Within PET-OMat-S (machine-learned potential), InAl2Sc3Y2N8 [Pmm2, no. 25] is found to have a Γ-point frequency of the computational cell's topmost phonon branch of 688.6 cm-1.
NbTl6AsSe8 [P-43m, no. 215] was studied in PET-OMat-S (machine-learned potential), where its Γ-point frequency of the computational cell's topmost phonon branch equals 305.4 cm-1 and its E_mix (ref. Tl3AsSe4 and Tl3NbSe4, both I-43m) equals 2.476 meV per atom.
Sn2ZrTiO6 [R3m] was studied in PBEsol, where its Γ-point frequency of the computational cell's topmost phonon branch equals 784.8 cm-1, its hole effective mass mh* harmonically averaged over directions equals 0.684 m_e, its Hill shear modulus equals 42.42 GPa, its aggregate Young's modulus Y (VRH) equals 114.0 GPa, its second-order elastic constant C11 equals 229.7 GPa and its second-order elastic constant C12 equals 118.9 GPa.
ZrSnMgSrO6 [I-4, no. 82] was studied in MACE-MPA-0 (machine-learned potential), where its Γ-point frequency of the computational cell's topmost phonon branch equals 770.0 cm-1.